DFT results

Formula	Symmetry	Functional	B_0 [GPa]
Ba4SiAs4	#218	r2SCAN+rVV10	42
Rb3Y(BO3)2	#58	r2SCAN	75